Simulation summary

[r²SCAN molecular dynamics] β-Si3N4(10-10), initially bare, with 2 N replaced by 3 O at 0.8 per nm², recoil ejection of O from the surface, 9.445 eV primary knock-on atom O in the topmost position, 2 O–Si bonds to the slab, directed along the normal toward vacuum, 1.32 nm² cell, 0 K, one simulation: highest force resisting the escape of O from the surface = 6.92 eV/Å, upward displacement of the O atom at maximum force = 0.62 Å, polar ejection angle θ as the O clears the surface = 11 °, lateral KE of the ejected O as it comes clear = 0.01 eV, lattice kinetic energy as the departing O atom clears the slab = 0.65 eV, maximum slab-atom displacement d_max as the O clears the surface = 1.12 Å
[r²SCAN on r²SCAN+rVV10 geometries] freestanding ZrO2 membrane with (100) faces and 6 cation layers, derived from the polar oIII polymorph (Pca2_1), c-axis polarization, clean 1×2 cell, 1 substitutional Mg on Zr and 1 O vacancy per 51 Å² cell, dopants at mid-thickness (remark: not checked against measurements; the doped film is only metastable; includes a rearrangement of a face): Mg solution energy with rocksalt MgO as source and monoclinic ZrO2 as sink = 1.524 eV per Mg, absolute change on doping in the vacuum-level difference between the two faces = 0.17 eV
[r2SCAN meta-GGA] amorphous multicomponent oxide with In, Ga and Zn cations in a mole ratio of 5:1:3, O atom (bonded to 4 In; 3.70 Å from the defect) at interstitial H (charge +1; as a hydroxyl; nearest metals Ga at 2.5 Å, In at 2.6 Å, In at 2.6 Å, In at 2.9 Å and In at 3.1 Å) (remark: not checked against measurements; a learned potential made the glass; without the cell's charged background, about 0.2 eV higher per unit of positive charge; with the core hole its sign may differ): initial-state O 1s binding energy relative to the average for oxygen in the defect-free film = 0.21 eV, O 1s binding energy shift in the initial-state approximation, relative to the same atom without the defect = 0.29 eV
[r²SCAN+rVV10] OSG (SiCOH) with a Si-CH2-Si to Si-O-Si ratio of 1:3 (Si32C16O48H32 cell), reaction Si-C + CH3OH → Si-OCH3 + H-C of one molecule with one Si-C bond, at one 1.84 Å bond picked for a low product, with the attacked Si bonded to 3 O and 1 C, and the leaving C to 2 H and 2 Si at angles of 106°, 111° and 117° to the bond, at the transition state (remark: the glass is a bond-switching model): Bader charge on Si at the site of attack = 3.16 e, Bader charge on the leaving C atom = -1.25 e, QTAIM charge of the molecule's O atom = -1.31 e, Bader charge q(H) of the transferred atom = 0.50 e
[HSE06 on r²SCAN geometries] a-Ga-Zn-O (cation ratio Ga:Zn = 1:2), O atom (bonded to 1 Ga and 2 Zn; 3.70 Å from the defect) at interstitial H (charge -1; as H on metal; nearest metals Zn at 1.6 Å, Ga at 2.9 Å, Zn at 3.0 Å, Zn at 3.2 Å and Ga at 3.4 Å) (remark: such values missed their lab check; a learned potential made the glass; usually not the lowest form at this charge): ¹⁷O C_Q = 5.69 MHz
[HSE06 hybrid DFT] α-niobium dioxide, lithium at an interstitial site (remark: a lower state may be missing; a less sure level; may be too deep; may be too shallow; this method missed its lab check): charge-state transition level (0/1+) referenced to the VBM = 1.33 eV, charge-state transition level (0/1+) under the CBM = 0.17 eV
[optB86b-vdW on r²SCAN geometries] V2N (divanadium nitride) (No. 162), palladium diffusion via vacancies, substitutional on the V site, paired with a V vacancy, chemical potentials limited by the elemental phases or spontaneous vacancy formation, competing compounds neglected (remark: the same calculation in r2SCAN missed its lab check; diffusion in real samples may be far faster): diffusion activation energy at the equilibrium vacancy concentration under V-rich conditions = 5.10 eV, diffusion activation energy at the equilibrium vacancy concentration under N-rich conditions = 3.45 eV
[r²SCAN+rVV10] SiO2(101) (α-cristobalite, OSiMe3: 2.4 nm⁻², OH: 2.4 nm⁻²), surface Si atom (bonded to O and 2 C, and to F of the adsorbate; 1.4 Å below the adsorbate-free surface's top heavy atom) beside reacted SF4 (split into CH3F3S (with CH3 from the slab, with no bond to the surface) and F (on Si)), surface concentration Γ = 0.61 nm⁻² (remark: one of several forms of this termination; other products may be lower): bond distance R(Si–O) = 1.65 Å, bond distance R(Si–C) = 1.84 Å, Si–F bond length to the adsorbate = 1.61 Å